LiTiRhGe (F-43m, no. 216) / GGA-PBEsol / G_VRH 78.03 GPa / E_Hill 200.8 GPa / elastic constant C11 212.7 GPa / elastic constant C12 128.6 GPa / elastic constant C44 117.9 GPa
ScAg2In4 (P4/mmm) / GGA-PBEsol (remark: without LO-TO splitting) / highest phonon wavenumber at q = 0 (without LO–TO splitting) 213 1/cm